formula; space group; system; experiment; theory; remark; result
Mg₂Y; I4₁/amd, tetragonal; (001) face, 20.6 Å thick film; -; mBEEF; -; DOS near E_F (about ±0.2 eV) 0.925 states/eV per atom
ScNiP; Pnma, orthorhombic; (010) face, 7.4 Å thick film; -; r2SCAN; doubtful: the gap is so narrow that the bands may be crossed or inverted; calculated minimum direct band gap 0.065 eV
BaAuSn; P6₃/mmc, hexagonal; (11-20) face, 4.7 Å thick film; -; r2SCAN; -; electron work function 3.5 eV
Sr₃Ca₃Ga₄P₈; C2, monoclinic; -; -; HSE06; -; volume per atom 24 Å3/atom
Ta₄Nb₃VW₄Mo₄; Amm2, orthorhombic; -; -; PBEsol; -; formation energy per atom -0.1 eV per atom
La₁₀Sn₄O₃; I4/mmm, tetragonal; Bi-on-Sn substitution (9-fold site), site fraction 1/8; -; PET-MAD-S 1.6 (machine-learned potential); -; ΔE_sub -0.4 eV
NbW₂Ge₂Si₄; Fmm2, orthorhombic; -; -; r2SCAN; -; "lattice parameter a 4.615 angstrom; b-axis lattice constant 4.616 angstrom; unit-cell edge length c 24.20 angstrom"
Sc8P3S4; C2/m; neutral Sc vacancy (next to 1 P and 4 S), 30-atom cell; -; PBEsol; -; DOS near E_F (about ±0.4 eV) 0.401 states/eV per atom
La₂OS₂; Cmc2₁, orthorhombic; (010) face, 22.9 Å thick film; -; r2SCAN+D4; -; CBM depth below vacuum 2.6 eV
Cu3Au-type PdCu₃; -; (311) face, 6.6 Å thick film; -; r2SCAN; -; electron work function 4.7 eV
ZrV3C4; R-3m; (11-20) surface, 7.5 Å film; -; r2SCAN; -; "mean NN distance 2.026 angstrom; z_max − z_min of the slab's atomic positions 6.363 angstrom; separation of the closest pair of atoms 1.912 angstrom"
CsO; Cmce; -; CsO (Immm): density 4.74 g/cm³ (powder, X-ray density); HSE06; -; "lattice parameter a 7.554 angstrom; b-axis lattice constant 7.768 angstrom; unit-cell edge length c 7.231 angstrom; density 4.662 g/cm^3; mean NN distance 2.216 angstrom; separation of the closest pair of atoms 1.473 angstrom"
rhombohedral bismuth ferrite; -; Te-on-Bi substitution, site fraction 1/6; -; MS0; doubtful; "total spin magnetic moment of the cell 0.315 Bohr magnetons; highest spin magnetic moment among all atomic sites 3.986 Bohr magnetons"
copper germanium selenide (Cu₂GeSe₃); Cmc2₁, orthorhombic; (100) face, 17.5 Å thick film; -; HSEsol; -; IP 5.4 eV
Ag₆Al; R-3, rhombohedral; (11-20) face, 11.3 Å thick film; -; r2SCAN+SOC; -; electron work function 4.1 eV
PdTeO₃; P2₁/m, monoclinic; 2D slab, 1-layer slab; -; r2SCAN; -; conduction-band effective mass 1.35 m_e